DFT results

CV2 (P-3m1), +5.4% shear strain between [0001] and [1-100] by hybrid DFT (HSE06) (remark: without LO-TO splitting) → highest phonon wavenumber at q = 0 (without LO–TO splitting) 718 cm⁻¹
B5Bi2As2Sb (R3m, No. 160), +2% (0001) biaxial strain, out-of-plane dimension fixed by DFT-PBEsol (remark: without LO-TO splitting) → highest phonon wavenumber at q = 0 (without LO–TO splitting) 646 cm⁻¹